{"compound": "Hf₅PtZn₄", "space_group": "P4/mmm", "system": "Al atom occupying a Zn lattice site (Al_Zn) (next to 8 Hf, 1 Pt and 5 Zn), 1-in-16 replacement", "method": "r²SCAN", "lattice constant a [angstrom]": 3.346, "c-axis lattice parameter [angstrom]": 15.92, "average nearest-neighbor distance at the 14-coordinate dopant site [angstrom]": 3.048, "ΔV/V (per-atom volumes) [%]": 0.270}
{"compound": "GaInP₂(112̄0) surface", "space_group": "R3̄m", "system": "9.9 Å slab", "method": "GGA-PBEsol", "IP [eV]": 4.8}